Compound; Symmetry; System; Functional; Remark; Result
orthorhombic AsCoO4; Imma; substitutional germanium impurity at the arsenic site, 1 out of 4; r2SCAN+rVV10; -; "net spin magnetic moment per cell 1 μ_B; largest atomic spin magnetic moment 0.176 μ_B"
La2NiGeO6; C2/m; neutral La vacancy, 30-atom cell; r²SCAN; not the ground state; "net spin magnetic moment per cell 3 μ_B; largest atomic spin magnetic moment 1.010 μ_B"
tetragonal AgLaOSe; P4/nmm; neutral lanthanum self-interstitial, 32-site supercell; r²SCAN; -; "net spin magnetic moment per cell 1 μ_B; largest atomic spin magnetic moment 0.129 μ_B"
Bi2FeAlO6; R-3; Cd substituting for Fe, 1 in 4; r2SCAN+rVV10; not the ground state; "net spin magnetic moment per cell 14 μ_B; largest atomic spin magnetic moment 3.826 μ_B"
TiSnS3Se; -; neutral S vacancy (site 4 of 6) in a sheet, 36-atom cell; GAM; -; "net spin magnetic moment per cell 2 μ_B; largest atomic spin magnetic moment 0.596 μ_B"
tungstenite (S2W); P63/mmc; substitutional gold impurity at the tungsten site, 1 out of 8; PBEsol+SOC; doubtful; "net spin magnetic moment per cell 0.045 μ_B; largest atomic spin magnetic moment 0.003 μ_B"
cubic La2O7Zr2; Fd-3m; substitutional ruthenium impurity at the zirconium site, 1 out of 8; r²SCAN; -; "net spin magnetic moment per cell 2 μ_B; largest atomic spin magnetic moment 1.382 μ_B"
rhombohedral O2Si; R-3; substitutional gallium impurity at the silicon site, 1 out of 12; r²SCAN; -; "net spin magnetic moment per cell 1 μ_B; largest atomic spin magnetic moment 0.312 μ_B"
cubic F6InLiRb2; Fm-3m; substitutional calcium impurity at the rubidium site, 1 out of 8; GGA-PBEsol; -; "net spin magnetic moment per cell 1 μ_B; largest atomic spin magnetic moment 0.207 μ_B"
trigonal ordered Ge0.75Si0.25; P3m1; substitutional arsenic impurity at the silicon site (site 1 of 4), 1 out of 12; r2SCANh; doubtful; net spin magnetic moment per cell 1 μ_B
monoclinic HgS3TeZn3; Cm; neutral mercury vacancy, 32-site supercell; mTASK; doubtful: the moment doesn't fit the electron count, so bands are partly filled on this k-mesh; "net spin magnetic moment per cell 0.668 μ_B; largest atomic spin magnetic moment 0.136 μ_B"
trigonal Ge6SSe4Te; P3m1; neutral selenium-on-germanium antisite defect (site 6 of 6), 48-site supercell; GGA-PBEsol; doubtful: the moment doesn't fit the electron count, so bands are partly filled on this k-mesh; "net spin magnetic moment per cell 0.857 μ_B; largest atomic spin magnetic moment 0.180 μ_B"
perovskite O3TiY; Pnma; substitutional germanium impurity at the oxygen site (4-fold site), 1 out of 24; r²SCAN; -; "net spin magnetic moment per cell 6 μ_B; largest atomic spin magnetic moment 0.636 μ_B"
rhombohedral GaO6Sc3; R-3; substitutional germanium impurity at the gallium site (site 1 of 2), 1 out of 4; r2SCAN+rVV10; doubtful; "net spin magnetic moment per cell 0.451 μ_B; largest atomic spin magnetic moment 0.024 μ_B"
In6AlP4As3; Cm; neutral In vacancy (site 5 of 6), 42-atom cell; GGA-PBEsol; doubtful: the moment doesn't fit the electron count, so bands are partly filled on this k-mesh; "net spin magnetic moment per cell 0.671 μ_B; largest atomic spin magnetic moment 0.131 μ_B"
ScBi3S6; R-3; P substituting for S (site 2 of 2), 1 in 24; GGA-PBEsol; -; "net spin magnetic moment per cell 1 μ_B; largest atomic spin magnetic moment 0.301 μ_B"